Calculated properties

Within r2SCAN, the Σ9 (114)[1-10] symmetric tilt grain boundary in rock-salt TaC (remark: not checked against measurements) is found to have a work of decohesion to relaxed, pristine free surfaces of 3.18 J/m² and a single-crystal cleavage work parallel to the boundary planes of 5.33 J/m².